Simulation summary

1. reaction N2H4* → 2 NH2* on Ru(0001) precovered with 1.3 cod per nm², 1.59 nm² cell, cod: 1,5-cyclooctadiene: r2SCAN+rVV10//rev-vdW-DF2 (remark: the same calculation in rev-vdW-DF2 missed its lab check on clean surfaces' barriers; the clean surface's cell may differ in width) change in transition-state energy from the clean surface, with both energies relative to the gas 0.42 eV